As measured, MnO (manganosite, Fm-3m) has a band gap of 3.6 eV. hybrid DFT (HSE06) gives MnO [P42/mmc] (remark: not the ground state) a calculated E_gap of 0.0 eV.

HSEsol+SOC gives rhombohedral Pb3Si2 [R-3m, No. 166] a calculated E_gap of 0.0 eV.

GW (G₀W₀@r2SCAN) predicts that orthorhombic Mg2BaO3 [Immm, No. 71] (at 4 GPa) has a calculated lowest direct bandgap of 5.538 eV.

DFT (LDA) gives monoclinic GaKSSe [C2/m, No. 12] a volume per atom of 24 Å³ per atom.